DFT results

compound & symmetry & case & expt. & theory & remark & result \\
\hline
D022 TaAl3 & - & - & formation enthalpy -95.3 kJ/mol (298 K, Knudsen effusion mass spectrometry) & DFT (r2SCAN) & - & E_form -0.37 eV per atom \\
PdNi3Ti2Si2 & Pmm2 & - & - & PET-OMat-S (machine-learned potential) & without LO-TO splitting & top zone-centre optical mode 336 cm^-1 \\
Ba2SrTi3O9 & Pmm2 & uniaxial strain ∥ [100]: +0.5% & - & DFT (r2SCAN) & - & total energy per atom referenced to zero strain 0.205 meV atom⁻¹; tension-positive uniaxial stress 1.193 GPa \\
15R-ZnS & R3m & -1.2% uniaxial strain along [11-20] & unstrained ZnS (phase not stated): hole mass 0.57 m_e (average weighted mass) & DFT (PBEsol) & - & orientationally averaged effective hole mass (harmonic average) 0.437 m₀; total energy per atom referenced to zero strain 0.918 meV atom⁻¹; tension-positive uniaxial stress -1.143 GPa \\